{"compound": "C7H6CuMo2N4O7", "space_group": "P-1", "method": "HSE06", "maximum magnitude of the atomic-sphere moment μ(Cu) [μB]": 0.73}